First-principles data

solid Zr(C8H13O3)4 (C8H13O3 has SMILES CC([O-])=CC(=O)OC(C)(C)C), molecular crystal, space group I41/a, 2 formula units per primitive cell | r2SCAN-D4//rev-vdW-DF2 (remark: the same calculation in rev-vdW-DF2 missed its lab check on differences between like compounds; melting and decomposition are ignored; this method overstates metal-organics' vapor pressures, on average over tenfold; a very soft mode may overstate the entropy and pressure) | log10 of the vapor pressure in Pa (200 °C) 2.7
solid Mn(C5H5)(C3F4)(CO)2 (C3F4 has SMILES FC(F)=C=C(F)F), molecular crystal, space group P-1, 2 formula units per primitive cell | r2SCAN-D4//rev-vdW-DF2 (remark: the same calculation in rev-vdW-DF2 missed its lab check on differences between like compounds; melting and decomposition are ignored; this method overstates metal-organics' vapor pressures, on average over tenfold) | log10 of the vapor pressure in Pa (0 °C) 0.1 | log10 of the vapor pressure in Pa (25 °C) 1.5 | log10 of the vapor pressure in Pa (50 °C) 2.7 | log10 of the vapor pressure in Pa (100 °C) 4.5 | sublimation temperature at a vapor pressure of 1 Torr 311 K
solid Cr(C9H12O3)(CO)3 (C9H12O3 has SMILES COc1cc(OC)cc(OC)c1), molecular crystal, space group R3c, 2 formula units per primitive cell | r2SCAN-D4//rev-vdW-DF2 (remark: the same calculation in rev-vdW-DF2 missed its lab check on differences between like compounds; melting and decomposition are ignored; this method overstates metal-organics' vapor pressures, on average over tenfold) | log10 of the vapor pressure in Pa (25 °C) -4.7 | log10 of the vapor pressure in Pa (125 °C) 0.7 | log10 of the vapor pressure in Pa (175 °C) 2.5 | log10 of the vapor pressure in Pa (225 °C) 3.9 | sublimation temperature at a vapor pressure of 1 Torr 438 K
solid Fe(C7H3N2)(C5H5) (C7H3N2 has SMILES N#CC1=CC=CC1=C=[N-]), molecular crystal, space group P21/m, 2 formula units per primitive cell | r2SCAN-D4//rev-vdW-DF2 (remark: the same calculation in rev-vdW-DF2 missed its lab check on differences between like compounds; melting and decomposition are ignored; this method overstates metal-organics' vapor pressures, on average over tenfold) | log10 of the vapor pressure in Pa (25 °C) -2.6 | log10 of the vapor pressure in Pa (100 °C) 1.1 | log10 of the vapor pressure in Pa (150 °C) 2.8 | log10 of the vapor pressure in Pa (200 °C) 4.2 | sublimation temperature at a vapor pressure of 1 Torr 402 K
Os3(CO)9Se2 as a crystalline solid, molecular crystal, space group P-1, 2 formula units per primitive cell | PBE0-D4//rev-vdW-DF2 (remark: the same calculation in rev-vdW-DF2 missed its lab check on differences between like compounds; melting and decomposition are ignored; this method overstates metal-organics' vapor pressures, on average over tenfold) | log10 of the vapor pressure in Pa (25 °C) -4.6 | log10 of the vapor pressure in Pa (50 °C) -2.8 | log10 of the vapor pressure in Pa (100 °C) 0.0 | log10 of the vapor pressure in Pa (150 °C) 2.2 | sublimation temperature at a vapor pressure of 1 Torr 422 K
solid Co(tBu-amd)2, molecular crystal, space group Aea2, 2 formula units per primitive cell | rev-vdW-DF2 (remark: this method missed its lab check on differences between like compounds; melting and decomposition are ignored; this method overstates metal-organics' vapor pressures, on average over tenfold; a very soft mode may overstate the entropy and pressure; this functional's sublimation energies depend on the pseudopotentials) | log10 of the vapor pressure in Pa (25 °C) -1.7 | log10 of the vapor pressure in Pa (50 °C) 0.0 | log10 of the vapor pressure in Pa (100 °C) 2.6 | log10 of the vapor pressure in Pa (150 °C) 4.6
BiF5 as a crystalline solid, chain structure, space group I4/m, 1 formula unit per primitive cell | r2SCAN-D4//rev-vdW-DF2 (remark: the same calculation in rev-vdW-DF2 missed its lab check on differences between like compounds; melting and decomposition are ignored; the crystal's bond lengths may be wrong, to judge by measurements) | log10 of the vapor pressure in Pa (0 °C) -5.0 | log10 of the vapor pressure in Pa (25 °C) -3.3 | log10 of the vapor pressure in Pa (50 °C) -1.8 | log10 of the vapor pressure in Pa (100 °C) 0.5 | sublimation temperature at a vapor pressure of 1 Torr 420 K
solid Os(C8H10O)(acac)2 (C8H10O has SMILES C1=CC2CC=CC(C1)O2), molecular crystal, space group P-1, 2 formula units per primitive cell, hypothetical packing copied from the Ru analogue | r2SCAN+rVV10//rev-vdW-DF2 (remark: the same calculation in rev-vdW-DF2 missed its lab check on differences between like compounds; melting and decomposition are ignored) | log10 of the vapor pressure in Pa (25 °C) -7.7 | log10 of the vapor pressure in Pa (125 °C) -1.2 | log10 of the vapor pressure in Pa (175 °C) 0.9 | log10 of the vapor pressure in Pa (225 °C) 2.6 | sublimation temperature at a vapor pressure of 1 Torr 482 K
solid Zn2(C9H18NO)2(Et)2 (C9H18NO has SMILES CC1(C)CCCC(C)(C)N1[O-]), molecular crystal, space group P-1, 1 formula unit per primitive cell, an ordered model of a disordered crystal | PBE0-D4//rev-vdW-DF2 (remark: the same calculation in rev-vdW-DF2 missed its lab check on differences between like compounds; melting and decomposition are ignored; this method overstates metal-organics' vapor pressures, on average over tenfold) | log10 of the vapor pressure in Pa (25 °C) -1.8 | log10 of the vapor pressure in Pa (125 °C) 3.3 | log10 of the vapor pressure in Pa (175 °C) 5.0 | log10 of the vapor pressure in Pa (225 °C) 6.3 | sublimation temperature at a vapor pressure of 1 Torr 369 K
solid Fe(C5H4Br)2 (C5H4Br has SMILES Brc1ccc[cH-]1), molecular crystal, space group P21, 2 formula units per primitive cell | rev-vdW-DF2 (remark: this method missed its lab check on differences between like compounds; melting and decomposition are ignored; this method overstates metal-organics' vapor pressures, on average over tenfold; this functional's sublimation energies depend on the pseudopotentials) | log10 of the vapor pressure in Pa (25 °C) -0.9 | log10 of the vapor pressure in Pa (50 °C) 0.3 | log10 of the vapor pressure in Pa (100 °C) 2.4 | log10 of the vapor pressure in Pa (150 °C) 4.0 | sublimation temperature at a vapor pressure of 1 Torr 366 K
solid Mg(thf)(C5H5)2, molecular crystal, space group C2/c, 2 formula units per primitive cell | r2SCAN+rVV10//rev-vdW-DF2 (remark: the same calculation in rev-vdW-DF2 missed its lab check on differences between like compounds; melting and decomposition are ignored; a very soft mode may overstate the entropy and pressure) | log10 of the vapor pressure in Pa (25 °C) -5.0 | log10 of the vapor pressure in Pa (75 °C) -1.6 | log10 of the vapor pressure in Pa (125 °C) 0.9 | log10 of the vapor pressure in Pa (175 °C) 2.8 | sublimation temperature at a vapor pressure of 1 Torr 429 K
solid Pd(C9H5F5NO)2 (C9H5F5NO has SMILES [O-]C(=Cc1ccccn1)C(F)(F)C(F)(F)F), molecular crystal, space group P21/c, 2 formula units per primitive cell | r2SCAN-D4//rev-vdW-DF2 (remark: the same calculation in rev-vdW-DF2 missed its lab check on differences between like compounds; melting and decomposition are ignored; this method overstates metal-organics' vapor pressures, on average over tenfold) | log10 of the vapor pressure in Pa (25 °C) -7.4 | log10 of the vapor pressure in Pa (150 °C) 0.4 | log10 of the vapor pressure in Pa (200 °C) 2.3 | log10 of the vapor pressure in Pa (250 °C) 3.8 | sublimation temperature at a vapor pressure of 1 Torr 469 K